With r²SCAN+U and HSE06, we obtain for vanadium(III) oxyfluoride in P21, no. 4 (remark: signs depend on the cell's orientation) a piezoelectric coefficient e14 of -0.05 C/m², a piezoelectric coefficient e16 of -0.04 C/m², a piezoelectric coefficient e21 of 0.01 C/m², a piezoelectric coefficient e22 of -0.08 C/m², a piezoelectric coefficient e23 of 0.08 C/m² and a piezoelectric coefficient e25 of -0.02 C/m². With r²SCAN and HSE06, we obtain for Sm3NiAlS7 in P63, no. 173 (remark: signs depend on the cell's orientation) a piezoelectric coefficient e14 of -0.03 C/m², a piezoelectric coefficient e15 of 0.11 C/m², a piezoelectric coefficient e31 of 0.07 C/m² and a piezoelectric coefficient e33 of -0.98 C/m². With DFT (r2SCAN), we obtain for Zr2Ni2InSb in I-42d, no. 122 (remark: signs depend on the cell's orientation) a piezoelectric coefficient e14 of 0.09 C/m² and a piezoelectric coefficient e36 of 0.08 C/m². With r²SCAN+rVV10 and r²SCAN, we obtain for Au2O(SeO3)2 in Pba2, no. 32 (remark: signs depend on the cell's orientation) a piezoelectric coefficient e15 of -0.11 C/m², a piezoelectric coefficient e24 of -0.13 C/m², a piezoelectric coefficient e31 of -0.03 C/m², a piezoelectric coefficient e32 of -0.03 C/m² and a piezoelectric coefficient e33 of -0.45 C/m². With r²SCAN+rVV10 and r²SCAN, we obtain for Sb2O2(CO3) in Cm, no. 8 (remark: signs depend on the cell's orientation) a piezoelectric coefficient e11 of -0.36 C/m², a piezoelectric coefficient e12 of -0.20 C/m², a piezoelectric coefficient e13 of -0.01 C/m², a piezoelectric coefficient e15 of 0.67 C/m², a piezoelectric coefficient e24 of 0.82 C/m² and a piezoelectric coefficient e26 of 0.74 C/m². With r²SCAN and HSE06, we obtain for copper metaborate CuB2O4 (remark: signs depend on the cell's orientation) a piezoelectric coefficient e14 of 0.15 C/m² and a piezoelectric coefficient e36 of 0.13 C/m². Calculations on KZnAs in P-6m2 with r²SCAN+rVV10 and r²SCAN (remark: signs depend on the cell's orientation) yield a piezoelectric coefficient e22 of -0.12 C/m². With r²SCAN+rVV10 and r²SCAN, we obtain for ordered MgSe0.75S0.25 in R3m, no. 160 (remark: signs depend on the cell's orientation) a piezoelectric coefficient e15 of 0.15 C/m², a piezoelectric coefficient e22 of -0.21 C/m², a piezoelectric coefficient e31 of 0.15 C/m² and a piezoelectric coefficient e33 of -0.31 C/m². Calculations on ordered BaW0.5Mo0.5O4 in I-4, no. 82 with DFT (r2SCAN) (remark: signs depend on the cell's orientation) yield a piezoelectric coefficient e14 of 0.01 C/m², a piezoelectric coefficient e15 of -0.01 C/m², a piezoelectric coefficient e31 of 0.01 C/m² and a piezoelectric coefficient e36 of -0.01 C/m². Calculations on ordered Ge0.4375Si0.5625 in Pm, no. 6 with DFT (r2SCAN) (remark: signs depend on the cell's orientation) yield a piezoelectric coefficient e31 of 0.00 C/m², a piezoelectric coefficient e32 of 0.00 C/m², a piezoelectric coefficient e33 of 0.00 C/m² and a piezoelectric coefficient e35 of 0.00 C/m². Calculations on NH4V(NH3)O(PO4) in P21 with r²SCAN+U+rVV10 and HSE06 (remark: signs depend on the cell's orientation) yield a piezoelectric coefficient e14 of -0.06 C/m², a piezoelectric coefficient e16 of 0.17 C/m², a piezoelectric coefficient e21 of 0.26 C/m², a piezoelectric coefficient e22 of 0.15 C/m², a piezoelectric coefficient e23 of 0.13 C/m² and a piezoelectric coefficient e25 of 0.00 C/m². With r²SCAN+U and HSE06, we obtain for SrNi3(CO3)4 in R32, no. 155 (remark: signs depend on the cell's orientation) a piezoelectric coefficient e11 of 0.48 C/m² and a piezoelectric coefficient e14 of -0.21 C/m². With r²SCAN+rVV10 and r²SCAN, we obtain for titanium oxydifluoride in C2221, no. 20 (remark: signs depend on the cell's orientation) a piezoelectric coefficient e14 of 0.20 C/m², a piezoelectric coefficient e25 of 0.64 C/m² and a piezoelectric coefficient e36 of -0.52 C/m². With DFT (r2SCAN), we obtain for Cu2HgSiTe2S2 in C2 (remark: signs depend on the cell's orientation) a piezoelectric coefficient e14 of 0.09 C/m², a piezoelectric coefficient e16 of 0.14 C/m², a piezoelectric coefficient e21 of 0.41 C/m², a piezoelectric coefficient e22 of 0.25 C/m², a piezoelectric coefficient e23 of 0.04 C/m² and a piezoelectric coefficient e25 of -0.15 C/m². With DFT (r2SCAN), we obtain for Zn2MoO4(SeO3) in P21, no. 4 (remark: signs depend on the cell's orientation) a piezoelectric coefficient e14 of 0.11 C/m², a piezoelectric coefficient e16 of 0.01 C/m², a piezoelectric coefficient e21 of 0.01 C/m², a piezoelectric coefficient e22 of -0.39 C/m², a piezoelectric coefficient e23 of -0.08 C/m² and a piezoelectric coefficient e25 of 0.05 C/m². Calculations on orthorhombic Cu8GeS6 with DFT (r2SCAN) (remark: signs depend on the cell's orientation) yield a piezoelectric coefficient e15 of 0.25 C/m², a piezoelectric coefficient e24 of -0.19 C/m², a piezoelectric coefficient e31 of 0.21 C/m², a piezoelectric coefficient e32 of -0.52 C/m² and a piezoelectric coefficient e33 of -1.42 C/m². With r²SCAN+rVV10 and r²SCAN, we obtain for ordered WSe0.5S1.5 in Pm, no. 6 (remark: signs depend on the cell's orientation) a piezoelectric coefficient e11 of 0.34 C/m², a piezoelectric coefficient e12 of -0.35 C/m², a piezoelectric coefficient e13 of 0.00 C/m², a piezoelectric coefficient e15 of -0.01 C/m², a piezoelectric coefficient e24 of -0.01 C/m² and a piezoelectric coefficient e26 of -0.34 C/m². With DFT (r2SCAN), we obtain for Nb2O2(Se2O5)(SeO3)2 in Pc (remark: signs depend on the cell's orientation) a piezoelectric coefficient e11 of 0.03 C/m², a piezoelectric coefficient e12 of -0.17 C/m², a piezoelectric coefficient e13 of 0.44 C/m², a piezoelectric coefficient e15 of 0.38 C/m², a piezoelectric coefficient e24 of 0.07 C/m² and a piezoelectric coefficient e26 of 0.08 C/m². With DFT (r2SCAN), we obtain for BaAl2SiS6 in P1, no. 1 (remark: signs depend on the cell's orientation) a piezoelectric coefficient e31 of -0.07 C/m², a piezoelectric coefficient e32 of -0.03 C/m², a piezoelectric coefficient e33 of -0.37 C/m², a piezoelectric coefficient e34 of -0.23 C/m², a piezoelectric coefficient e35 of -0.03 C/m² and a piezoelectric coefficient e36 of -0.11 C/m². With r²SCAN+rVV10 and r²SCAN, we obtain for C2H4AgN5O5 in Cc, no. 9 (remark: signs depend on the cell's orientation) a piezoelectric coefficient e11 of 0.36 C/m², a piezoelectric coefficient e12 of 0.22 C/m², a piezoelectric coefficient e13 of 0.16 C/m², a piezoelectric coefficient e15 of -0.03 C/m², a piezoelectric coefficient e24 of -0.06 C/m² and a piezoelectric coefficient e26 of 0.15 C/m². Calculations on Ga3AsSe3 in Cm, no. 8 with r²SCAN+rVV10 and r²SCAN (remark: signs depend on the cell's orientation) yield a piezoelectric coefficient e31 of 0.07 C/m², a piezoelectric coefficient e32 of 0.13 C/m², a piezoelectric coefficient e33 of 0.04 C/m² and a piezoelectric coefficient e35 of -0.02 C/m². With DFT (r2SCAN), we obtain for ordered Mg0.5Hg0.5SiAs2 in I-4, no. 82 (remark: signs depend on the cell's orientation) a piezoelectric coefficient e14 of 0.16 C/m², a piezoelectric coefficient e15 of 0.03 C/m², a piezoelectric coefficient e31 of 0.08 C/m² and a piezoelectric coefficient e36 of -0.11 C/m². With DFT (r2SCAN), we obtain for ordered MgGeAs1.5P0.5 in C2, no. 5 (remark: signs depend on the cell's orientation) a piezoelectric coefficient e34 of 0.05 C/m² and a piezoelectric coefficient e36 of 0.03 C/m². With r²SCAN+rVV10 and r²SCAN, we obtain for AgZnInTe3 in Cm (remark: signs depend on the cell's orientation) a piezoelectric coefficient e11 of 0.08 C/m², a piezoelectric coefficient e12 of 0.01 C/m², a piezoelectric coefficient e13 of -0.03 C/m², a piezoelectric coefficient e15 of -0.02 C/m², a piezoelectric coefficient e24 of -0.01 C/m² and a piezoelectric coefficient e26 of 0.01 C/m².